First-principles data

Compound  System  Functional  Remark  Result
Rh(110) with one Rh atom 4.0 Å below the surface replaced by Sc  -  rev-vdW-DF2  this method missed its lab check on pure metals  reaction energy ΔE for host + Sc(s) → Sc-substituted host + Rh(s) -2.26 eV
Ti in place of one Si atom 5.4 Å below the Si-terminated C49-TiSi2(021) surface  axes a < c < b  RPBE on rescaled rev-vdW-DF2 geometries  the same calculation in rev-vdW-DF2 missed its lab check on pure metals; the real surface would probably be partly covered by its own adatoms  reaction energy ΔE for host + Ti(s) → Ti-substituted host + Si(s) 0.59 eV
Sc in place of one Mo atom 1.2 Å below the Si-terminated hexagonal MoSi2(10-11) surface  -  r2SCAN+rVV10 on rescaled rev-vdW-DF2 geometries  the same calculation in rev-vdW-DF2 missed its lab check on pure metals  reaction energy ΔE for host + Sc(s) → Sc-substituted host + Mo(s) -0.34 eV; ΔE_seg (this site minus the equivalent site at 4.6 Å depth) -1.00 eV
Nb substituted at the Ru position in non-crystalline Ru80P20  mean over sites  DFT (r2SCAN)  not checked against measurements; a learned potential made the glass  substitution energy relative to bulk Nb and bulk Ru -1.25 eV
substitutional Rh atom in the top layer of Pd(100)  -  r2SCAN+rVV10 on rescaled rev-vdW-DF2 geometries  the same calculation in rev-vdW-DF2 missed its lab check on pure metals  reaction energy ΔE for host + Rh(s) → Rh-substituted host + Pd(s) 0.67 eV; ΔE_seg (this site minus the equivalent site at 3.9 Å depth) 0.40 eV
Rh_Ta in TaSi2(10-12) (Si-terminated, site depth 0.8 Å)  -  BEEF-vdW on rescaled rev-vdW-DF2 geometries  the same calculation in rev-vdW-DF2 missed its lab check on pure metals  reaction energy ΔE for host + Rh(s) → Rh-substituted host + Ta(s) -0.37 eV; ΔE_seg (this site minus the equivalent site at 4.2 Å depth) -1.28 eV
single H_Si substitution in the top atomic plane of the Si-terminated (011) surface of MnP-type RhSi  axes b < a < c, H sits at the side of the vacancy, whose formation is included  BEEF-vdW on rescaled rev-vdW-DF2 geometries  the same calculation in rev-vdW-DF2 missed its lab check on pure metals  defect formation energy of substitutional H at Si site, referenced to gaseous ½ H2 and elemental solid Si 1.57 eV; ΔE_seg (this site minus the equivalent site at 4.2 Å depth) -1.00 eV
Mo(111) with one Mo atom 0.7 Å below the surface replaced by Hf  -  RPBE on rescaled rev-vdW-DF2 geometries  the same calculation in rev-vdW-DF2 missed its lab check on pure metals  reaction energy ΔE for host + Hf(s) → Hf-substituted host + Mo(s) -0.16 eV; ΔE_seg (this site minus the equivalent site at 5.2 Å depth) -0.09 eV
Ge substituted at the W position in non-crystalline Ta40W35Si25  mean over sites  RPBE on r2SCAN geometries  not checked against measurements; a learned potential made the glass; only 2 sites gave a value  substitution energy relative to bulk Ge and bulk W 0.39 eV
Hf in place of one Al atom 2.1 Å below the Al/Ru-terminated RuAl(110) surface  -  RPBE on rescaled rev-vdW-DF2 geometries  the same calculation in rev-vdW-DF2 missed its lab check on pure metals  reaction energy ΔE for host + Hf(s) → Hf-substituted host + Al(s) -0.42 eV; ΔE_seg (this site minus the equivalent site at 4.2 Å depth) -0.08 eV
one iridium atom incorporated on the silicon sublattice of NiSi at 3.3 Å below the Ni/Si-terminated (010) face  axes b < a < c  BEEF-vdW on rescaled rev-vdW-DF2 geometries  the same calculation in rev-vdW-DF2 missed its lab check on pure metals  reaction energy ΔE for host + Ir(s) → Ir-substituted host + Si(s) 1.17 eV; ΔE_seg (this site minus the equivalent site at 5.0 Å depth) -1.00 eV
Ir_Zr in ZrSi2(021) (Si-terminated, site depth 4.3 Å)  axes c < a < b  r2SCAN+rVV10 on rescaled rev-vdW-DF2 geometries  the same calculation in rev-vdW-DF2 missed its lab check on pure metals  reaction energy ΔE for host + Ir(s) → Ir-substituted host + Zr(s) 3.10 eV; ΔE_seg (this site minus the equivalent site at 4.6 Å depth) 0.12 eV
TiN(100) with Pt in place of one Ti atom 4.2 Å below the surface  -  BEEF-vdW on rescaled rev-vdW-DF2 geometries  the same calculation in rev-vdW-DF2 missed its lab check on pure metals  reaction energy ΔE for host + Pt(s) → Pt-substituted host + Ti(s) 7.27 eV
Ru(10-10) with one Ru atom 3.0 Å below the surface replaced by Nb  -  r2SCAN+rVV10 on rescaled rev-vdW-DF2 geometries  the same calculation in rev-vdW-DF2 missed its lab check on pure metals  reaction energy ΔE for host + Nb(s) → Nb-substituted host + Ru(s) -0.92 eV; ΔE_seg (this site minus the equivalent site at 4.6 Å depth) -0.28 eV
γ-TiAl(110) slab with one Rh-for-Al substitution 5.5 Å from its Al-terminated surface  indices of the four-atom cell  BEEF-vdW on rescaled rev-vdW-DF2 geometries  the same calculation in rev-vdW-DF2 missed its lab check on pure metals  reaction energy ΔE for host + Rh(s) → Rh-substituted host + Al(s) -0.55 eV
Ta in place of one Ni atom 1.7 Å below the ferromagnetic Ni(100) surface  -  BEEF-vdW on rescaled rev-vdW-DF2 geometries  the same calculation in rev-vdW-DF2 missed its lab check on pure metals  substitution energy of Ta for Ni relative to solid Ta and ferromagnetic bulk Ni -1.10 eV; ΔE_seg (this site minus the equivalent site at 5.2 Å depth) -0.20 eV
K on Ru's site in amorphous Ru70Ta30  mean over sites  RPBE on r2SCAN geometries  not checked against measurements; a learned potential made the glass  substitution energy relative to bulk K and bulk Ru 5.51 eV
Ti5Si3(0001) slab with one Cu atom substituted at the Si site 5.1 Å below its Si/Ti-terminated surface  -  r2SCAN+rVV10 on rescaled rev-vdW-DF2 geometries  the same calculation in rev-vdW-DF2 missed its lab check on pure metals; the slab may have a lower magnetic state  reaction energy ΔE for host + Cu(s) → Cu-substituted host + Si(s) 2.21 eV
single Zn-for-Al substitution in the terminating Al plane of NiAl(100)  -  RPBE on rescaled rev-vdW-DF2 geometries  the same calculation in rev-vdW-DF2 missed its lab check on pure metals; the clean slab may be magnetic  reaction energy ΔE for host + Zn(s) → Zn-substituted host + Al(s) 0.03 eV
Sc in place of one Ti atom 2.2 Å below the Ti(0001) surface  -  r2SCAN+rVV10 on rescaled rev-vdW-DF2 geometries  the same calculation in rev-vdW-DF2 missed its lab check on pure metals; magnetic, but relaxed without spin  reaction energy ΔE for host + Sc(s) → Sc-substituted host + Ti(s) 0.38 eV; ΔE_seg (this site minus the equivalent site at 4.5 Å depth) 0.13 eV
Mg substituted at the Zr position in non-crystalline Zr41Si11N48  mean over sites  RPBE on r2SCAN geometries  not checked against measurements; a learned potential made the glass  substitution energy relative to bulk Mg and bulk Zr 1.44 eV
one tin atom incorporated on the titanium sublattice of TiSi at 5.1 Å below the Si/Ti-terminated (210) face  axes b < c < a  rev-vdW-DF2  this method missed its lab check on pure metals  substitution energy E_sub (Sn from solid α-Sn, Ti to solid Ti) 4.56 eV
In substituted at the Cu position in non-crystalline Cu50Zr50  mean over sites  PBEsol on r2SCAN geometries  not checked against measurements; a learned potential made the glass  substitution energy relative to bulk In and bulk Cu 0.20 eV
Hf_Si in ScSi(010) (Sc-terminated, site depth 0.4 Å)  axes c < a < b  r2SCAN+rVV10 on rescaled rev-vdW-DF2 geometries  the same calculation in rev-vdW-DF2 missed its lab check on pure metals; run without spin, though it may be magnetic  reaction energy ΔE for host + Hf(s) → Hf-substituted host + Si(s) 3.52 eV
Bi on Ta's site in amorphous Ta75Si25  mean over sites  PBEsol on r2SCAN geometries  not checked against measurements; a learned potential made the glass  substitution energy relative to bulk Bi and bulk Ta 2.46 eV
Nb(110) with one Nb atom 2.2 Å below the surface replaced by Sc  -  r2SCAN+rVV10 on rescaled rev-vdW-DF2 geometries  the same calculation in rev-vdW-DF2 missed its lab check on pure metals  reaction energy ΔE for host + Sc(s) → Sc-substituted host + Nb(s) 0.71 eV; ΔE_seg (this site minus the equivalent site at 4.6 Å depth) 0.05 eV
one titanium atom incorporated substitutionally on the tantalum sublattice 3.7 Å beneath the epsilon-TaN(10-11) surface terminated by nitrogen  -  RPBE on rescaled rev-vdW-DF2 geometries  the same calculation in rev-vdW-DF2 missed its lab check on pure metals  reaction energy ΔE for host + Ti(s) → Ti-substituted host + Ta(s) -0.99 eV
iridium incorporated at one Si lattice site 4.1 Å beneath the NbSi2(10-12) surface (Si-terminated)  -  rev-vdW-DF2  this method missed its lab check on pure metals  reaction energy ΔE for host + Ir(s) → Ir-substituted host + Si(s) 1.45 eV
Pt substituted at the Zr position in non-crystalline Ru50Zr50  mean over sites  RPBE on r2SCAN geometries  not checked against measurements; a learned potential made the glass; only 1 site gave a value  substitution energy relative to bulk Pt and bulk Zr 0.51 eV
H in place of one Ru atom 2.2 Å below the Ru/Si-terminated CsCl-type RuSi(110) surface  H sits at the side of the vacancy, whose formation is included  BEEF-vdW on rescaled rev-vdW-DF2 geometries  the same calculation in rev-vdW-DF2 missed its lab check on pure metals  defect formation energy of substitutional H at Ru site, referenced to gaseous ½ H2 and elemental solid Ru 2.84 eV; ΔE_seg (this site minus the equivalent site at 4.2 Å depth) -0.29 eV
Na substituted at the Nb position in non-crystalline Ni60Nb40  mean over sites  DFT (r2SCAN)  not checked against measurements; a learned potential made the glass; only 2 sites gave a value  substitution energy relative to bulk Na and bulk Nb 2.21 eV
Pd substituted at the Ru position in non-crystalline Ru46W28N26  mean over sites  RPBE on r2SCAN geometries  not checked against measurements; a learned potential made the glass; only 2 sites gave a value  substitution energy relative to bulk Pd and bulk Ru 0.43 eV